formula & system & method & remark & binding energy to the surface (negative if bound) [eV] \\
\hline
EtOH adsorbed on bare AlN(10-10) & non-dissociative adsorption, θ = 1.08 nm⁻² & ωB97M-V//r²SCAN+rVV10 & not checked against measurements; at best metastable, as a reacted form is lower in r2SCAN+rVV10 & -1.77 \\
N2H4 adsorbed on Si(100)-(2×1), with one F on each dimer atom & coverage 0.85 per nm², intact & RPBE-D3//r²SCAN+rVV10 & not checked against measurements & -0.57 \\